Q: What does r2SCAN give for a single N ↔ Si site swap in β-silicon nitride (charge: 0)?
A: The energy to exchange two nearby atoms is 10.79 eV.